Si, defect pair of substitutional arsenic and a silicon interstitial ($\mathrm{As_{Si}}$–$\mathrm{Si_{i}}$), net magnetization 0 μB (q = +1), 1 μB (q = 0); HISS (remark: it has rearranged away from the named sites; one vibration describes it poorly; such values missed their lab check); Huang-Rhys parameter for charge state +1, from the relaxed geometry of charge state 0 22; effective phonon energy at charge +1, +1/0 configuration coordinate 13 meV; Huang-Rhys parameter for charge state 0, from the relaxed geometry of charge state +1 29; effective phonon energy at charge 0, +1/0 configuration coordinate 15 meV; luminescence band width at 0 K for capture of an electron by the defect with charge +1 0.06 eV; full width at half maximum of the emission band at 0 K for hole capture at charge 0 0.07 eV
beta-Ga$_{2}$O$_{3}$, defect pair of calcium at the gallium position and an oxygen vacancy defect ($\mathrm{Ca_{Ga}}$–$\mathrm{Vac_{O}}$), with the O site 3-coordinated by Ga (⟨d⟩ = 1.91 Å) and the Ga site 6-coordinated by O (⟨d⟩ = 2.00 Å), net spin moment 0 μ_B at q = +1, 1 μ_B at q = 0; r2SCAN meta-GGA (remark: one charge is never the lowest (negative U); one vibration describes it poorly; from an extrapolated curve; such values missed their lab check); Huang-Rhys parameter for charge state 0, from the relaxed geometry of charge state +1 100